First-principles data

With r²SCAN+rVV10, we obtain for rucklidgeite (PbBi2Te4) (R-3m) a lowest optical phonon frequency of 29 1/cm and a maximum phonon frequency ω$_{max}$ at Γ (with NAC) of 143 1/cm. Calculations on O$_{12}$PbV$_{4}$ (Pbcn) with r2SCAN yield a magnetic moment of 0.00 Bohr magnetons per atom. With r2SCAN, we obtain for Bi$_{3}$DyO$_{13}$PbSi$_{3}$ (P-3) (remark: 4f moments left out) a magnetic moment of 0.00 Bohr magnetons per atom. With PBEsol, we obtain for a BNb$_{2}$Sn(10-10) slab (P6$_{3}$/mmc) an E$_{vac}$ − E$_{F}$ of 4.19 eV. Calculations on Be$_{4}$Fe$_{5}$OsSi$_{6}$ (P4/mmm) with r2SCAN yield a volume per atom of 10.1 Å^3/atom. With r²SCAN+rVV10, we obtain for a hexagonal barium zirconium selenide(10-10) slab an E$_{vac}$ − E$_{F}$ of 4.47 eV. With r2SCAN, we obtain for K$_{2}$Na$_{2}$O$_{12}$Ta$_{3}$W (R3m) a computed E$_{gap}$ of 0.00 eV. Calculations on Be$_{10}$N$_{2}$O$_{7}$ (R3m) with r2SCAN yield a mass density of 2.93 g/cc, an E$_{compound}$ − E$_{competing}$ phases of 27 meV atom⁻¹ and a cohesive energy per atom of 6.04 eV/atom. With r2SCAN, we obtain for the (111) surface of L12 TiNi3 (Pm-3m) (no spin) a surface energy σ of 2.32 J/m^2. Calculations on the (2 0 1) As2 Cu1 Lu1 Zn1 surface (P2/m, #10) with r2SCAN yield an ionization potential (IP) of 3.99 eV. Calculations on O$_{9}$Ta$_{2}$V$_{4}$ (P321) with r²SCAN+U yield a shear modulus of 75 GPa and an E-modulus of 197 GPa. Calculations on Be$_{5}$N$_{6}$Si$_{2}$ (Pmm2) with r2SCAN yield a shear modulus of 198 GPa and an E-modulus of 465 GPa. With Boltzmann equation in the hybrid HSE06, we obtain for Ge$_{3}$MnO$_{8}$ (Cmmm) (temperature: 300) a mean frequency-normalised phonon linewidth at room temperature from HSE06 Boltzmann transport of 0.83 % and a coherence (tunnelling) conductivity normalised to total κ$_{L}$ at room temperature (HSE06 + BTE) of 1.28 %. Calculations on GaNb$_{2}$Ti (Ama2) with a learned potential, harmonic, on a structure that the potential relaxed and DFT didn't yield a wavenumber of the lowest-lying q = 0 optical phonon computed with an ML potential (negative for an unstable mode) of 60 1/cm, a highest Γ-point phonon frequency without LO-TO splitting (machine-learning potential) of 294 1/cm, a phonon ω$_{min}$ over cell-doubling q (ML potential, < 0 if imaginary) of 48 1/cm, a frequency of the most unstable phonon mode with a machine-learned interatomic potential (negative, or 0 if all modes are stable) of 0 1/cm, a highest phonon frequency from a machine-learned interatomic potential of 294 1/cm and an average phonon frequency from a machine-learning interatomic potential of 153 1/cm. Calculations on spinel magnesium cobaltite (temperature: 300, mass of: Co, mass: 27.0) with Boltzmann equation in r²SCAN, with Co's mass set to 27 yield a κ$_{l}$,avg (300 K, BTE, r2SCAN, mass of one element modified) of 60.72 W/m·K, a maximum directional κ$_{L}$ at room temperature from the r2SCAN phonon Boltzmann transport equation with one element's mass modified of 60.72 W/m·K, a minimum over directions of the lattice thermal conductivity κ$_{l}$ at room temperature from r2SCAN Boltzmann transport with mass substitution on one element of 60.72 W/m·K, a lattice thermal conductivity anisotropy κ$_{max}$/κ$_{min}$ at room temperature with one element's mass changed (BTE, r2SCAN) of 1.00, a mean phonon thermal conductivity of the isotopically pure crystal at room temperature from the Boltzmann transport equation in r2SCAN, with the mass of one element altered of 61.84 W/m·K and a mean phonon Γ/ω at room temperature (r2SCAN BTE, atomic mass of one species altered) of 0.40 %. With r2SCAN, we obtain for Ca$_{3}$InO$_{4}$ (Pm-3m) a difference in %R between polarizations (λ = 633 nm) of 0 points, an avg. imaginary dielectric constant from band-to-band transitions (800–2500 nm) of 0.0, a ⟨σ$_{abs}$⟩/V over the 700–1350 nm band for a small sphere in H₂O of 30.6 μm² per μm³ and a ⟨σ$_{abs}$⟩/V over the 400–700 nm band for a small sphere in H₂O of 3.7 μm² per μm³.